compound, system, method, remark, desorption energy of the etching product [eV]
CoCl₂(10-14) with one added CoCl₂ unit, "reaction Co(CH3CN)* + 2 Cl* → CoCl2(CH3CN)(g) at the added Co atom (originally bonded to 4 Cl), 1.49 nm² surface cell", RPBE//r2SCAN+rVV10, not checked against measurements; its electronic state is in doubt, 0.49
bare bixbyite In2O3(111), "reaction InCl3(CO)2* + 3 H* (on O) → In vacancy holding 3 H + InCl3(CO)2(g) at a top In atom (originally bonded to 5 O), 1.78 nm² cell", HSE06-D3(BJ)//r2SCAN+rVV10, not checked against measurements; a state may be metastable, 2.88
(100) surface of β-ZrF₄ with one ZrF₄ unit added, "reaction Zr(dmae)2* + 2 F* → ZrF2(dmae)2(g) (dmae = 2-dimethylaminoethoxide) at the added Zr atom (originally bonded to 6 F), 1.54 nm² surface cell", r2SCAN+rVV10, not checked against measurements, 3.51
CaF₂(111) surface, "reaction Ca(HCOO)* + F* → Ca vacancy + CaF(HCOO)(g) at a top Ca atom (originally bonded to 7 F), 1.52 nm² surface cell", RPBE//r2SCAN+rVV10, not checked against measurements, 4.02